Calculations on FeGeMg₂Rh₄ (P4/mmm, no. 123) with DFT (r2SCAN) yield a magnetic moment of 0.57 μB per atom.
Calculations on CaHf₄Rh₅ (P4/mmm, no. 123) with DFT (r2SCAN) yield a unscreened plasma energy of free electrons of 4.40 eV, a least unscreened plasma energy over polarisations of 3.56 eV, a lowest plasmon of 12.00 eV, a plasmonic quality −ε1/ε2 at 633 nm of 0.27, a sunlight absorbed by an opaque piece of 43 % and a daylight through a 10 nm film of 45 %.
Calculations on Ta12Sn3Bi (Pmmm) with DFT (r2SCAN) yield a permittivity at 633 nm (ε1) of 5.8 and a permittivity at 633 nm (ε2) of 28.
With DFT (r2SCAN), we obtain for BiS₂SeY₄ (P2/m, no. 10) a reflectance (450 nm) of 29 %, a reflectance (550 nm) of 30 %, a reflectance (633 nm) of 38 % and a reflectance (650 nm) of 40 %.
With r2SCAN+SOC, we obtain for Zn3MnSe4 (I-42m) a magnetic anisotropy constant of 0.012 MJ/m³ and a magnetic anisotropy energy of 0.014 meV per magnetic atom.
With hybrid DFT (HSE06), we obtain for K₃O₆RhSr₂ (C2/m, no. 12) a calculated least direct gap of 1.71 eV.
With DFT (r2SCAN), we obtain for Ba₂GaPt₂Sn₃ (Cm, no. 8) a shear modulus of 24.2 GPa, a Young's modulus of 63.9 GPa, a Poisson ratio of 0.32, a density of 8.51 g/cm³, a hydrostatic bulk modulus of 56.3 GPa and a universal anisotropy index of 1.1.
With DFT (r2SCAN), we obtain for Ca8Ag2Au (C2/m) a mean Bader basin volume (Ca) of 25.8 Å³, a mean Bader basin volume (Ag) of 59.4 Å³ and a mean Bader basin volume (Au) of 52.4 Å³.
With r2SCAN+U, we obtain for Cl₆KMgU (P3̄1c, no. 163) a nearest neighbours (Mg–Cl) of 2.52 Å, a nearest neighbours (U–Cl) of 2.78 Å and a nearest neighbours (K–Cl) of 3.15 Å.
With r2SCAN+rVV10, we obtain for C₁₆H₁₄ClNO₄ (P1̄, no. 2) a hole mass (at 29° from [011]) of 8.7 m_e and a hole mass (at 17° from [11−1]) of 19 m_e.
Calculations on Mg₈PdSn₂ (Immm, no. 71) with DFT (r2SCAN) yield a field gradient Vzz (Pd) of 2.96 ×10²¹ V/m², a field gradient's asymmetry (Pd) of 0.56, a quadrupole coupling size (Pd) of 47.2 MHz, a highest NQR line (Pd) of 13.4 MHz, a field gradient Vzz (Sn) of 1.75 ×10²¹ V/m² and a field gradient's asymmetry (Sn) of 0.88.
Calculations on MgGa2S4 (I-42m) with DFT (r2SCAN) yield a shear modulus of 23.7 GPa, a Young's modulus of 60.8 GPa, a Poisson ratio of 0.29, a density of 3.15 g/cm³, a hydrostatic bulk modulus of 46.3 GPa and a universal anisotropy index of 2.1.
Calculations on F₇Fr₃Nb (Cm, no. 8) with hybrid DFT (HSE06) yield a calculated least direct gap of 2.18 eV.
With DFT (r2SCAN), we obtain for MnNbSb (F4̄3m, no. 216) a formation energy of -0.15 eV per atom.
Calculations on PaRb₃Te₄ (Cmmm, no. 65) with r2SCAN+rVV10 yield a nearest neighbours (Pa–Te) of 2.92 Å and a nearest neighbours (Rb–Te) of 3.52 Å.
Calculations on Ca₅Ga₆O₁₄ (Cmc2₁, no. 36) with DFT (r2SCAN) yield a mean Bader charge (Ca) of 1.61 e, a mean Bader charge (Ga) of 1.89 e and a mean Bader charge (O) of -1.39 e.